Simulation summary

Q: What does r²SCAN give for nitrogen replacing a dangling-bond germanium atom back-bonded to three germanium atoms close to the Ge(001)–GeO2 interface (1.4 Å from interface 2 on the Ge side) (remark: one site in one model; a metastable level in HSE06; the same calculation in HSE06 missed its lab check)?
A: The 0/-1 trap level above the germanium valence band edge is 0.15 eV and the -1/-2 trap level above the germanium valence band edge is 0.08 eV.